First-principles data

CSi3 [P3m1, No. 156], (11-20) facet, film thickness 8.4 Å; PBE (remark: doubtful: it includes the strain energy of another functional's geometry); surface energy σ: 0.62 J/m²
WGeSn [C2/m, No. 12], (100) facet, film thickness 17.3 Å; r2SCAN (remark: doubtful: it includes the strain energy of another functional's geometry); surface energy σ: 1.15 J/m²
Ta2TiSi6 [C222, No. 21], (001) facet, film thickness 6.6 Å; PBEsol; surface energy σ: 2.61 J/m²
GaLiNaH2 [I4mm, No. 107], (110) facet, film thickness 4.3 Å; PBE; surface energy σ: 0.32 J/m²
RuSeTe [Pmn21, No. 31], (100) facet, film thickness 7.9 Å; PET-OMAD-S (machine-learned potential); surface energy σ: 1.16 J/m²
Al6P2As3Sb [Cm, No. 8], (010) facet, film thickness 12.1 Å; PBEsol (remark: doubtful: it includes the strain energy of another functional's geometry); surface energy σ: 0.74 J/m²
bcc wolfram, (110) facet, film thickness 11.2 Å; vdW-DF-cx (remark: doubtful: it includes the strain energy of another functional's geometry); surface energy σ: 3.80 J/m²; vs measured: W (bcc, Im-3m): mean surface energy = 2.8 J/m²
NiPtSi [P3m1, No. 156], (11-20) facet, film thickness 5.8 Å; PBE; surface energy σ: 1.67 J/m²
Re2SiGe [P21, No. 4], (100) facet, film thickness 9.7 Å; PBE; surface energy σ: 1.85 J/m²
Fe (elemental iron) [Fm-3m, No. 225], (001) facet, film thickness 15.3 Å; PBEsol (remark: doubtful); surface energy σ: 3.82 J/m²; vs measured: Fe (δ, Im-3m): mean surface energy = 2.22 J/m² (high temperature, near melting point)
Ga2Te3 (digallium tritelluride) [R-3m, No. 166], (11-20) facet, film thickness 4.1 Å; PET-OMAD-S (machine-learned potential); surface energy σ: 0.11 J/m²
Zn3MgO4 [P3m1, No. 156], (11-20) facet, film thickness 8.1 Å; vdW-DF (remark: doubtful: it includes the strain energy of another functional's geometry); surface energy σ: 1.35 J/m²
ScTaC2 [R-3m], (11-20) surface, 9.5 Å film; LDA (remark: doubtful: it includes the strain energy of another functional's geometry); surface energy σ: 3.53 J/m²
Mn3Ni6InGa2 [P-3m1], (10-10) surface, 3.6 Å film; PET-OMat-S (machine-learned potential); surface energy σ: 1.77 J/m²
NbVN2 [P3m1, No. 156], (11-20) facet, film thickness 6.2 Å; PET-OMat-S (machine-learned potential); surface energy σ: 1.28 J/m²
MoTi3CN [Imm2, No. 44], (010) facet, film thickness 4.2 Å; PET-OMat-S (machine-learned potential); surface energy σ: 1.82 J/m²
Mg5S4Te [I-4m2, No. 119], (100) facet, film thickness 4.1 Å; SevenNet-l3i5+D3(BJ) (machine-learned potential); surface energy σ: 0.56 J/m²
Hf5TiC6 [C2/m], (100) surface, 14.5 Å film; PBE (remark: doubtful: it includes the strain energy of another functional's geometry); surface energy σ: 3.66 J/m²
Cd3SSeTe [Imm2, No. 44], (010) facet, film thickness 6.6 Å; PW91 (remark: doubtful: it includes the strain energy of another functional's geometry); surface energy σ: 0.29 J/m²
γ''-Ni3Nb, (100) facet, film thickness 7.2 Å; vdW-DF-C09 (remark: doubtful: it includes the strain energy of another functional's geometry); surface energy σ: 3.25 J/m²
MnP-type PdGe [Pnma], (010) surface, 7.1 Å film; PBEsol; surface energy σ: 1.37 J/m²
WTa2Si6 [C222, No. 21], (001) facet, film thickness 13.0 Å; PBE (remark: doubtful: it includes the strain energy of another functional's geometry); surface energy σ: 2.27 J/m²
InF3 (indium(III) fluoride) [R-3c, No. 167], (11-20) facet, film thickness 8.1 Å; MACE-MPA-0 (machine-learned potential); surface energy σ: 0.70 J/m²
δ-AuSn [P63/mmc], (11-20) surface, 4.3 Å film; PW91 (remark: doubtful: it includes the strain energy of another functional's geometry); surface energy σ: 0.50 J/m²
Al2PtCo [Pmc21, No. 26], (010) facet, film thickness 10.3 Å; PBE (remark: doubtful: it includes the strain energy of another functional's geometry); surface energy σ: 1.93 J/m²
Ni2GeNb [Pmmn, No. 59], (100) facet, film thickness 8.0 Å; PBEsol (remark: doubtful: it includes the strain energy of another functional's geometry); surface energy σ: 2.40 J/m²
MgScPtSi [P63mc], (10-10) surface, 7.5 Å film; PW91 (remark: doubtful: it includes the strain energy of another functional's geometry); surface energy σ: 1.45 J/m²
GaSc2N3 [I4/mmm, No. 139], (001) facet, film thickness 19.7 Å; BLYP (remark: doubtful: it includes the strain energy of another functional's geometry); surface energy σ: 0.63 J/m²
wurtzite cadmium(II) sulfide [P63mc, No. 186], (11-20) facet, film thickness 10.5 Å; PBE+D3 (remark: doubtful: it includes the strain energy of another functional's geometry); surface energy σ: 0.51 J/m²
BeGeAs2 [R3m, No. 160], (11-20) facet, film thickness 3.8 Å; PBE+rVV10L (remark: doubtful: it includes the strain energy of another functional's geometry); surface energy σ: 0.70 J/m²
ZrTiSi2 [Pmn21], (100) surface, 7.5 Å film; PBE; surface energy σ: 1.83 J/m²
RuMo [P-6m2, No. 187], (11-20) facet, film thickness 8.2 Å; PET-MAD-S 1.6 (machine-learned potential); surface energy σ: 2.84 J/m²